{"formula": "SnHfS4", "sg": "C2/m", "xc": "MACE-MPA-0 (machine-learned potential)", "remark": "doubtful: it includes the strain energy of another functional's geometry", "formation energy per atom [eV atom⁻¹]": -0.9}
{"formula": "rock-salt ZrC", "case": "O substitutional on C, site fraction 1/16", "xc": "GGA-PBEsol", "substitution energy E_sub [eV]": -4.7}
{"formula": "LaAl6", "sg": "P4/nbm", "xc": "GGA-PBE", "DOS within ~0.4 eV of EF [states/eV per atom]": 0.268}
{"formula": "Mg4HfTiO8", "sg": "P2221", "case": "neutral Mg vacancy (site 2 of 3), 28-atom cell", "xc": "B3LYP", "computed largest gap near EF [eV]": 3.007, "computed electronic gap between occupied and empty levels [eV]": 0.000, "total spin magnetic moment of the cell [μB]": 2, "largest local spin magnetic moment μ_spin [μB]": 0.546}
{"formula": "WSTe", "sg": "P-3m1", "case": "I substitutional on Te, biaxially strained by -2.25% in the ordered crystal's own (0001) plane, 1 out of 8", "xc": "PBE+D3(BJ)", "a [angstrom]": 3.246, "unit-cell edge length c [angstrom]": 13.11, "relative change in mean atomic volume [%]": 0.351}
{"formula": "rock-salt VC", "sg": "Fm-3m", "xc": "WC", "remark": "doubtful: it includes the strain energy of another functional's geometry", "formation energy per atom [eV atom⁻¹]": -0.5, "lab value": "formation enthalpy = -101.9 kJ/mol (NaCl type)"}
{"formula": "MoWN", "sg": "I41md", "case": "(110)-oriented surface, d_slab = 4.5 Å", "xc": "GGA-PBE", "DOS within ~0.2 eV of EF [states/eV per atom]": 0.958}
{"formula": "CdSrSi3", "sg": "I4mm", "xc": "revPBE+D3(BJ)", "remark": "doubtful: it includes the strain energy of another functional's geometry", "formation energy per atom [eV atom⁻¹]": -0.1}